Calculations on Ni4Zr3Sb2As2 (I-42m) with r2SCAN yield an isochoric specific heat at 298 K of 0.285 J/(g K).
Calculations on 2H-copper gallium oxide (P6_3/mmc) with r2SCAN yield a band gap's slope at 300 K of -0.39 meV/K, a band gap's zero point shift of -265 meV, a band gap's shift at 300 K of -333 meV, a band gap's change from 0 to 300 K of -68 meV and a mean electronic permittivity of 5.50.
With r²SCAN+U, we obtain for Ag3FeAs2O8 (C2/m) an energy above hull of 6 meV/atom and a density of 6.08 g/cm³.
Calculations on Y4O4S3 (Amm2) (T = 600 K) with r2SCAN yield a frequency below which heat is carried in 100 nm grains (50%) of 91 cm-1 and a frequency below which heat is carried in 100 nm grains (90%) of 401 cm-1.
With HSE06+SOC, we obtain for electron carriers in GeAs2Se4 (R-3m) a highest power factor over relaxation time (300 K) of 19 ×10¹⁰ W/(m K² s), a highest power factor over relaxation time (600 K) of 68 ×10¹⁰ W/(m K² s) and a highest power factor over relaxation time (900 K) of 120 ×10¹⁰ W/(m K² s).
Calculations on tellurium dioxide (C2) (T = 300 K) with r2SCAN yield a frequency below which heat is carried in 100 nm grains (50%) of 59 cm-1 and a frequency below which heat is carried in 100 nm grains (90%) of 342 cm-1.
Calculations on LaPdIrO6 (P-31c) with r²SCAN and HSE06 yield a highest polar longitudinal frequency of 684 cm-1.
Calculations on Ga2MgSiAs4 (I-42m) with r2SCAN (remark: signs depend on the cell's orientation) yield a piezoelectric strain coefficient (d14) of 1.1 pC/N and a piezoelectric strain coefficient (d36) of 1.2 pC/N.
With r²SCAN+U, we obtain for V5O12 (C2) (at 300 K) a cubic forces at classical thermal displacements percent of harmonic of 16, a four phonon percent of heat carrying phonons scattering of 33 and a tunnelling percent of conductivity of 37.
With r²SCAN+U, we obtain for iron(III) selenate (R-3) (T = 300 K) a cubic forces at classical thermal displacements percent of harmonic of 16, a four phonon percent of heat carrying phonons scattering of 37 and a tunnelling percent of conductivity of 43.
With r²SCAN+rVV10, we obtain for MoWSeS3 (P3m1) (T = 600 K) a median speed (heat carriers along the best direction) of 2.5 km/s and a median lifetime (heat carriers along the best direction) of 25 ps.
With r2SCAN, we obtain for Sr2ThH8 (strontium thorium hydride) (Immm) (T = 300 K) a lattice thermal conductivity (a) of 12 W/(m K), a lattice thermal conductivity (b) of 8.7 W/(m K) and a lattice thermal conductivity (c) of 7.6 W/(m K).